When a neutral Ni vacancy (next to 2 Fe, 8 Ni and 2 Zn) in FeNi6Zn in P4/mmm (32-atom cell, from the pure elements) is calculated with DFT-r2SCAN (remark: doubtful: it includes the strain energy of another functional's geometry), the formation energy E_f is 1.7 eV.